Computed values

RhCuZn2 (space group Fm-3m), (111) surface
functional: r2SCAN meta-GGA
workfunction: 4.43 eV

ordered Mg<sub>0.25</sub>Cd<sub>0.5</sub>Zn<sub>0.25</sub>SiAs<sub>2</sub> (space group P-4)
functional: HSE06 hybrid DFT
E<sub>form</sub>: -0.25 eV per atom

AlTa (space group P4/mmm)
functional: a learned potential, on a structure that the potential relaxed and DFT didn't
mean atomic volume of the structure optimised with a machine-learned potential and not with DFT: 16.49 Å³/atom
energy of formation ΔE<sub>f</sub> from a machine-learned interatomic potential at the geometry optimized with that potential rather than DFT: -0.235 eV per atom
ML-potential decomposition energy (negative if stable, structure relaxed by the potential and not by DFT): 66 meV per atom
observed: AlTa (phase not stated): formation enthalpy -19.2 kcal/mol (298 K)

CuFe<sub>2</sub>Zr (space group R3m)
functional: r2SCAN meta-GGA
E<sub>form</sub>: -0.10 eV per atom